According to r2SCAN, a germanium monovacancy near the interface of GeO2 with the (001) face of germanium (0.1 Å into the amorphous GeO2 from interface 2, at a site bonded to 1 Ge + 3 O, Fermi level at the VBM of Ge, against Ge) (remark: one site in one model; includes a wider rearrangement of the stack; not checked against measurements) has a formation energy of the 0 charge state of 0.39 eV.

At the r2SCAN level, an O vacancy near the interface of SiO2 on Si3N4 (model 2) (1.3 Å from interface 1 in a-SiO2, coordinated by 2 Si, E_F at the a-Si3N4 VBM, chemical potential referenced to O2 molecules) (remark: one site in one model; includes a wider rearrangement of the stack; not checked against measurements) shows a formation energy of the -1 charge state of 8.55 eV and a formation energy of the -2 charge state of 11.75 eV.

According to RPBE//rev-vdW-DF2, Al(N(CH3)2)(iPr-amd) adsorbed on Al-terminated NiAl(100) (iPr-amd: N,N'-diisopropylacetamidinate) (remark: the same calculation in rev-vdW-DF2 missed its lab check) has a formation energy relative to Al(s), CH4(g), NH3(g) and H2(g) of 9.40 eV.

According to r2SCAN, interstitial O near the interface of Al2O3 on GaN(0001) (5.9 Å into the GaN from interface 1, the Ga face, (0001), of GaN against Al2O3, bonded to 4 Ga at charge +2, bonded to 3 Ga + 1 N at charge 0, Fermi level at the VBM of GaN, against O2 molecules) (remark: one site in one model; not checked against measurements) has a formation energy of the 0 charge state of 1.75 eV.